rev-vdW-DF2 gives Mo4S3Se3Te2 (space group P3m1) (remark: doubtful: the gap is so narrow that the bands may be inverted) a hole mass (harmonic mean over directions) of 0.849 m_e.
GLLB-SC predicts that antifluorite PtK2Br6 (at 2 GPa) (remark: doubtful) has a hole mass (harmonic mean over directions) of 1.022 m_e.